At the DFT-r2SCAN level, TbNiGe3 (space group Cmmm) (remark: 4f moments left out) shows a magnetic moment of 0.00 μB/atom.
According to r2SCAN+rVV10, RbPaF₆ (space group Cmme) has a magnetic moment of 0.00 μB/atom.
At the DFT-HSE06 level, TlSO₃F (space group Pnma) shows a magnetic moment of 0.00 μB/atom.
According to DFT-HSE06, CaZr(SO4)3 (space group R3c) has a magnetic moment of 0.00 μB/atom.
According to DFT-r2SCAN, CaZnSn (space group P6₃/mmc) has a magnetic moment of 0.00 μB/atom.
At the DFT-r2SCAN level, ThRhIn (space group P6̄2m) shows a magnetic moment of 0.00 μB/atom.
According to DFT-PBEsol, Zr₂N (space group P4₂/mnm) has a magnetic moment of 0.00 μB/atom.
According to DFT-r2SCAN, CaLaN (space group P4/nmm) (remark: the magnetic order is undecided) has a magnetic moment of 0.12 μB/atom.
At the r2SCANh level, Sr₁₆Rh₈Ta₇NbO₄₈ (space group I4/m) shows a magnetic moment of 0.00 μB/atom.
At the r2SCAN+U level, Mo₂O₄(PO₄) (space group P2₁2₁2₁) (remark: the magnetic order is undecided) shows a magnetic moment of 0.09 μB/atom.
At the DFT-r2SCAN level, BaCaFeN2 (space group C2/m) shows a magnetic moment of 0.00 μB/atom.
At the r2SCAN+D4 level, Nb₂Te (space group P4/nmm) shows a magnetic moment of 0.00 μB/atom.
According to DFT-r2SCAN, Sr2Zr7O16 (space group R-3) has a magnetic moment of 0.00 μB/atom.
According to r2SCAN+rVV10, Al₂WO₆ (space group P4₂/mnm) has a magnetic moment of 0.00 μB/atom.
At the DFT-r2SCAN level, Bi5TiNbWO15 (space group Cc) shows a magnetic moment of 0.00 μB/atom.
At the DFT-r2SCAN level, SrTm2O4 (space group Pnma) (remark: 4f moments left out) shows a magnetic moment of 0.00 μB/atom.